Simulation summary

CrIn2Se4 in Imma, neutral Cr-on-In antisite defect (Cr_In) (6-fold site), supercell of 28 atoms by PBEsol+DMFT -> largest lasting moment of a d shell in the paramagnet 3.856 μB, largest instantaneous moment of a d shell 3.995 μB
Al4CrHf in Pmma by DFT (r2SCAN) -> net magnetic moment 0.27 μB per atom
ordered Mg0.5Zn0.5Se (110) surface in I-42d, film thickness 8.2 Å by DFT-PBEsol -> calculated smallest direct gap 2.331 eV
As5GaIn5N in P1, Cd-for-In substitution (Cd_In) (site 5 of 5), 1/10 substitution by DFT-PBEsol -> calculated gap between filled and empty levels 0.000 eV
Hg2MgSSe2 (110) surface in Cmc21, film thickness 12.6 Å by DFT (LDA) -> ionization potential 5.81 eV
Nb2O6S2TiV in Amm2 by DFT (r2SCAN) -> net magnetic moment 0.17 μB per atom
Br4Cl2Cs2KMo in I4/mmm by DFT-PBEsol (remark: doubtful) -> hole mass (harmonic mean over directions) 2.496 m_e
Rh5V (010) surface in Cmmm, film thickness 22.5 Å by DFT-PBEsol -> work function 4.86 eV